{"compound": "Ag2GeS4Sr", "space_group": "I222, No. 23", "method": "r2SCAN", "bulk modulus B_0 [GPa]": 48}
{"compound": "Ta2Co3Ni2 intermetallic", "space_group": "C2/m, No. 12", "method": "r2SCAN", "bulk modulus B_0 [GPa]": 187}
{"compound": "Mg2NNa2O9P3", "space_group": "P2_13, No. 198", "method": "r2SCAN", "bulk modulus B_0 [GPa]": 74}
{"compound": "HgBeTe2 (mercury beryllium telluride)", "space_group": "Pmc2_1, No. 26", "method": "r2SCAN+rVV10", "bulk modulus B_0 [GPa]": 51}